Calculated properties

## BaAl4S7 [C2/c]
HSE12s results
calculated lowest direct band-gap energy E_dir: 3.909 eV